Task: estimate the HSE06 ΔSCF on r²SCAN+rVV10 geometries result for a Cl atom (bonded to In, and to Hf of the surface; one of 2 alike) of intact adsorbed InCl3 on hydroxyl-covered monoclinic HfO₂(1̄11) with OH densities of 2.3 nm⁻² (terminal) and 2.3 nm⁻² (bridging) (surface coverage 0.76 nm⁻²) (remark: its lab check passed, but had no case like this).
Answer: core-level Cl 2p3/2 binding energy (from the vacuum level of the adsorbate-free surface, calibrated to one measured line) 203.76 eV